| crystal | case | theory | remark | quadrupole coupling C_Q of ⁷¹Ga [MHz] |
|---|---|---|---|---|
| amorphous InGaZnO4 of low density (5.24 g/cm³) | Ga atom (bonded to 4 O; 3.70 Å from the defect) at an O vacancy holding one H (charge +1; as H on metal; the missing O was bonded to 2 Ga and 1 Zn; nearest metals Ga at 1.7 Å, Zn at 1.8 Å, Ga at 2.8 Å, Zn at 3.4 Å and Ga at 3.7 Å) | LAK on r2SCAN geometries | such values missed their lab check; a learned potential made the glass; the structure isn't a minimum in HSE06; includes a lasting rearrangement of the glass | -16.7 |